[rev-vdW-DF2] NH2 on acac-precovered Rh(111) (1.3 acac/nm²), 1.57 nm² cell, acac: acetylacetonate: minimum adsorbate–surface N–Rh distance = 2.06 angstrom, r_max(N–H), adsorbate-internal bonds = 1.03 angstrom